mullite-type Bi2Al4O9, Ga on the Al site (Ga_Al) (6-fold site), 1 in 8; DFT (r2SCAN); computed widest gap near the Fermi level 3.379 eV; computed gap between filled and empty levels 3.379 eV
PrTlMo2O8 (space group P4/nnc); LDA+U+SOC (remark: doubtful: the cells may be in different spin or electronic states, so their differences needn't come from the stated change); largest orbital moment on one atom, in size 1.340 μB
SrIrSi (space group P4/nmm); DFT (PBEsol); volume 23.1 Å³/atom
AgIn2AsTe2 (space group I-4m2); DFT (r2SCAN); shear modulus (Hill average) 17.20 GPa; Young's modulus (Hill average) 45.32 GPa; elastic constant C11 67.54 GPa; elastic constant C12 18.01 GPa; elastic constant C13 35.24 GPa; elastic constant C33 62.37 GPa
Fe2Co3Ni2 (space group C2/m), (100) facet, 11.5 Å film; TM; computed band gap 0.00 eV
ordered Hg0.5Zn0.5S (space group Pmn2_1), (110) facet, 10.6 Å film; DFT (PBEsol); ionization energy 5.83 eV
SrV2O6 (space group C2/m); MS2; hole mass (harmonic mean over directions) 1.679 m_e
ordered In0.6Al0.4As (space group I-4m2), neutral missing As atom (v_As) (next to 2 Al and 2 In), 30-atom cell; DFT (r2SCAN); mean outward shift of the defect site's first shell of neighbours -0.207 Å; largest shift of a host atom 0.556 Å
Sb2Se2Te (space group R-3m); HSE06+D3(BJ); computed widest gap near the Fermi level 0.509 eV; computed gap between filled and empty levels 0.509 eV
CaZn2GaSi (space group I-4m2), (100) facet, 8.0 Å film; r²SCAN+SOC; surface energy 0.83 J/m2
Ge10Si5C (space group P1), neutral missing Si atom (v_Si) (site 3 of 5), 32-atom cell, from the pure elements; DFT (r2SCAN); formation energy 2.51 eV
AgAl5 (space group P-3m1), (10-10) facet, 5.0 Å film; DFT (r2SCAN); work function 4.22 eV
MgZrIrAl (space group F-43m), Ta on the Zr site (Ta_Zr), 1 in 8; hybrid DFT (HSE06); computed widest gap near the Fermi level 1.229 eV; computed gap between filled and empty levels 0.000 eV
ScMnGe (space group P4/nmm), (100) facet, 9.5 Å film; HSE03 (remark: doubtful); work function 3.98 eV
Ag4BiSb (space group F-43m), Si on the Bi site (Si_Bi), 1 in 4; mBEEF; density of states within about 0.4 eV of the Fermi level 0.399 states/eV per atom
BaSr4SnS6 (space group C2/m); DFT (r2SCAN); volume 28.2 Å³/atom
MgCd2SeTe2 (space group Imm2), Ga substituting for Cd (next to 2 Se and 2 Te), 1 in 10; DFT (r2SCAN); substitution energy 1.28 eV
Zr2Rh2Ag (space group P4/mbm); DFT (PBEsol); density of states within about 0.4 eV of the Fermi level 0.702 states/eV per atom
InSbTe4 (space group C2/m), (010) facet, 4.3 Å film; DFT (r2SCAN) (remark: doubtful: it includes the strain energy of another functional's geometry); surface energy 0.12 J/m2
K2LiRhH6 (space group Fm-3m); PET-OMAD-S (machine-learned potential); shear modulus (Hill average) 22.84 GPa; Young's modulus (Hill average) 53.52 GPa; elastic constant C11 45.46 GPa; elastic constant C12 18.01 GPa; elastic constant C44 32.13 GPa; highest zone-centre vibration of the computed cell 1841 cm⁻¹
Y2RhNi3Ga4 (space group C222), Pb on the Ga site (Pb_Ga) (site 1 of 3), 1 in 12; hybrid DFT (HSE06) (remark: doubtful: it includes the strain energy of another functional's geometry); substitution energy 1.10 eV
MnCu3Al4 (space group P4/mmm), neutral missing Al atom (v_Al) (14-fold site), 32-atom cell, from the pure elements; DFT (PBEsol); formation energy 1.83 eV
MgGa2HfO6 (space group R3), neutral Mg-on-Ga antisite (site 1 of 2), 40-atom cell; MS-PBEl; net spin moment of the cell 1 μB; largest spin moment on one atom 0.112 μB
ordered GaAs0.6Sb0.4 (space group Cm), Ge on the Sb site (Ge_Sb), 1 in 6; hybrid DFT (HSE06) (remark: doubtful: it includes the strain energy of another functional's geometry); substitution energy 0.87 eV
RbEuS2 (space group R-3m), P on the S site (P_S), 1 in 14; HISS; net spin moment of the cell 41 μB; largest spin moment on one atom 6.083 μB
Pd2AgZn (space group P4/mmm), Ga on the Zn site (Ga_Zn), 12.5% Ga; DFT (r2SCAN); density of states within about 0.4 eV of the Fermi level 0.240 states/eV per atom
Al3NPAs (space group P1); hybrid DFT (HSE06); computed gap between filled and empty levels 0.138 eV
Y3As2PO12 (space group C222); hybrid DFT (HSE06); mean distance from As to its 4 nearest neighbours 1.679 Å
Cs3PS3 (space group R3m), neutral missing Cs atom (v_Cs), 28-atom cell; r²SCAN+rVV10; net spin moment of the cell 1 μB; largest spin moment on one atom 0.204 μB
ordered Ga0.5Al0.5As0.75Sb0.25 (space group Cm), Si on the Sb site (Si_Sb) (site 2 of 2), 1 in 6; DFT (PBEsol) (remark: doubtful); substitution energy 0.35 eV
NiCu8 (space group I4/mmm), Li on the Cu site (Li_Cu) (next to 10 Cu and 2 Ni), 1 in 24; SOGGA; density of states within about 0.4 eV of the Fermi level 0.373 states/eV per atom
ordered MgSe0.125Te0.875 (space group Pmm2); DFT (r2SCAN); formation energy -1.10 eV/atom